Simulation summary

formula; space group; system; measured; method; remark; result
ordered Cd0.5Zn0.5Te; #25; biaxially strained by +2% in the (001) plane; -; HSE06 hybrid DFT; -; "lattice constant a 4.568 Å; lattice constant b 4.568 Å; lattice constant c 18.73 Å; density 5.518 g/cm³; mean distance to the nearest neighbour 2.745 Å; shortest distance from Te to its first shell of neighbours 2.701 Å"
ordered SrMgAg2Al1.5In0.5; #8; -; -; HSE06 hybrid DFT; -; "density of states within about 0.4 eV of the Fermi level 0.344 states/eV per atom; energy of mixing from SrMgAg2In2 and SrMgAg2Al2 in the P-3m1 structure 3.172 meV/atom"
Ta2AuAl; #123; -; -; r2SCAN meta-GGA; -; "density of states within about 0.2 eV of the Fermi level 0.505 states/eV per atom; mean Fermi velocity 4.239 10⁵ m/s; Drude plasma energy (mean over directions) 4.657 eV; Drude plasma energy (in the basal plane) 5.483 eV; Drude plasma energy (along c) 2.218 eV; resistivity times mean free path, ρλ (mean over directions) 12.80 10⁻¹⁶ Ω m²"
InAl3P4; P3m1; +6.75% shear strain between [0001] and [1-100]; -; GFN1-xTB (tight binding); -; "energy relative to the unstrained cell 8.210 meV/atom; shear stress 1.709 GPa"
Cu6Ga2N; Fm-3m; -; -; r2SCAN meta-GGA; -; "density 8.180 g/cm³; mean distance to the nearest neighbour 2.137 Å; lattice constant a 7.572 Å; mean distance from the Cu site to its first shell of neighbours 1.983 Å"
YGaCO; R-3m; -4.5% uniaxial strain along [1-100]; -; r2SCAN meta-GGA; -; static dielectric constant 19
RbC2N2Br; #12; -; -; evGW@r²SCAN; -; calculated smallest direct gap 9.394 eV
Lu3ScC2Cl4; #6; -; -; SevenNet-l3i5+D3(BJ) (machine-learned potential); -; volume 20 Å³/atom
BaCaSn; #129; -; -; PET-OMat-S (machine-learned potential); -; lowest optical phonon at the zone centre (negative if imaginary) 54.07 cm⁻¹
CaRhSi3; I4mm; -; -; r2SCAN meta-GGA; -; "resistivity from phonons at 300 K (in the basal plane) 36.63 μΩ cm; resistivity from phonons at 300 K (along c) 29.92 μΩ cm; electron-phonon coupling constant λ 0.631; electrons' mean free path at 300 K 5.123 nm"
Nb; -; -; band gap 0 eV (a metal, no gap); HSE06 hybrid DFT; -; calculated band gap 0.0 eV
HfPt5; Cmmm; -; -; DFT (PBEsol); -; lowest optical phonon at the zone centre (negative if imaginary) 95.91 cm⁻¹
CsNaHgSe2; #119; -; -; TASK; -; calculated band gap 1.6 eV
ordered IrPTe0.75S0.25; #146; -; -; MACE-MPA-0 (machine-learned potential); without LO-TO splitting; highest zone-center phonon frequency 364 cm-1
TiNbRu3Ag; #38; -; -; HSE06 hybrid DFT; without LO-TO splitting; highest zone-center phonon frequency 276 cm-1
Ca2BiSb2; Immm; -; -; MACE-MPA-0 (machine-learned potential); -; formation energy -0.7 eV/atom
Zr2AgCd; P4/mmm; on the lattice of Zr2AgZn; -; r2SCAN meta-GGA; -; "mean distance to the nearest neighbour 2.935 Å; mean distance from the Cd site to its 12 nearest neighbours 3.031 Å"
Ag3Ga2; #164; -; -; PET-OMat-S (machine-learned potential); -; formation energy 0.0 eV/atom
ordered Hf0.25Ti0.25Zr0.5S0.5Se1.5; #1; -; -; r²SCAN+D3(BJ); -; bulk modulus 36 GPa
Ge7C9; #156; -; -; r2SCAN meta-GGA; -; "density 5.615 g/cm³; mean distance to the nearest neighbour 1.812 Å; lattice constant a 3.147 Å; lattice constant c 21.25 Å; mean distance from the C site to its 4 nearest neighbours 1.888 Å"
Tl2VF6; #225; -0.8% uniaxial strain parallel to [111]; -; DFT (PBEsol); -; volume 17 Å³/atom
Sc2AlN3; #164; -1.5% (0001) biaxial strain, out-of-plane dimension fixed; -; HSEsol; -; calculated band gap 1.3 eV
MgZn5O6; #164; +0.5% uniaxial strain parallel to [0001]; -; HSE06 hybrid DFT; -; calculated band gap 3.1 eV
Sr3Hf3Sb2P4; #2; at the lattice parameters of Ba3Hf3Sb2P4; -; r2SCAN meta-GGA; without LO-TO splitting; highest zone-center phonon frequency 294 cm-1